Calculated properties

Q: What does r2SCAN+SOC give for the (100) surface of ZrNbGa in I4/mmm (3.8 Å film) (remark: doubtful: it includes the strain energy of another functional's geometry)?
A: The E_surf is 2.2 J m⁻².

Task: estimate the PBEsol+D3(BJ) result for the Cl2IRbSn(110) surface in P21/m (slab thickness = 9.2 Å) (remark: doubtful: it includes the strain energy of another functional's geometry).
Answer: E_surf 0.2 J m⁻²

Q: What does r2SCAN+SOC give for the ReSiTa(10-10) surface in P-62m (slab thickness = 11.8 Å)?
A: The E_surf is 2.6 J m⁻².

Q: What does HSE06 hybrid DFT give for the (110) surface of CuAuSn in F-43m (8.6 Å film) (remark: doubtful: it includes the strain energy of another functional's geometry)?
A: The E_surf is 0.7 J m⁻².

Task: estimate the HSE06 hybrid DFT result for the ordered Mg0.4Zn0.6Se(100) surface in I-4m2 (slab thickness = 6.1 Å).
Answer: E_surf 0.4 J m⁻²

Q: What does HSE06 hybrid DFT give for the potassium sulfhydrate(11-20) surface in R3m (slab thickness = 4.9 Å)?
A: The E_surf is 0.2 J m⁻².

Task: estimate the r2SCAN meta-GGA result for the MnRhTe(110) surface in F-43m (slab thickness = 8.6 Å) (remark: doubtful: it includes the strain energy of another functional's geometry).
Answer: E_surf 0.9 J m⁻²

Q: What does DFT (PBEsol) give for the (11-20) surface of K4MgCdSn2 in P-6m2 (10.4 Å film)?
A: The E_surf is 0.3 J m⁻².

Task: estimate the DFT (PBEsol) result for the CuPd2(110) surface in I4/mmm (slab thickness = 9.6 Å).
Answer: E_surf 1.9 J m⁻²

Q: What does r2SCAN meta-GGA give for the (001) surface of Zr2Pd2Au in Cmcm (4.9 Å film)?
A: The E_surf is 1.5 J m⁻².

Q: What does r2SCAN meta-GGA give for the calcium hafnium oxide(0001) surface in R-3 (slab thickness = 10.1 Å)?
A: The E_surf is 1.0 J m⁻².

Q: What does r2SCAN meta-GGA give for the (11-20) surface of Ru5Ni3 in P-6m2 (5.3 Å film)?
A: The E_surf is 3.1 J m⁻².

Q: What does HSE06 hybrid DFT give for the Cd2OTe(110) surface in I-42d (slab thickness = 8.2 Å) (remark: doubtful: it includes the strain energy of another functional's geometry)?
A: The E_surf is 0.4 J m⁻².

Task: estimate the HISS result for the Cu2Ti3(110) surface in I4/mmm (slab thickness = 4.3 Å) (remark: doubtful: it includes the strain energy of another functional's geometry).
Answer: E_surf 1.9 J m⁻²

Q: What does HSE12 give for the Al4Ir3Rh(100) surface in I4/mmm (slab thickness = 8.4 Å) (remark: doubtful: it includes the strain energy of another functional's geometry)?
A: The E_surf is 2.3 J m⁻².

Task: estimate the r2SCAN+D3(BJ)-ATM result for the cadmium orthosilicate(001) surface in Fddd (slab thickness = 5.9 Å) (remark: doubtful: it includes the strain energy of another functional's geometry).
Answer: E_surf 1.1 J m⁻²